{"formula": "NaZn13-type LaCu13", "case": "(100) facet, terminated by half a layer of La over 2 Cu", "xc": "r²SCAN", "work function Φ [eV]": 3.28}
{"formula": "Sc4RhPt2Zn", "sg": "R-3m, no. 166", "case": "(10-11) facet, terminated by Zn over Sc", "xc": "r²SCAN", "work function Φ [eV]": 3.56}
{"formula": "Y3Mg2Ir2PdZn", "sg": "Amm2, no. 38", "case": "(010) facet, terminated by Y over Ir", "xc": "r²SCAN", "work function Φ [eV]": 3.11}
{"formula": "Mg2Pt", "sg": "I4/mcm, no. 140", "case": "(100) facet, terminated by half a layer of Pt over Mg", "xc": "r²SCAN", "work function Φ [eV]": 3.96}